## CoPtAl2 (space group R3)
LDA results
remark: doubtful: it includes the strain energy of another functional's geometry
energy relative to the P21 ordering: -8.425 meV/atom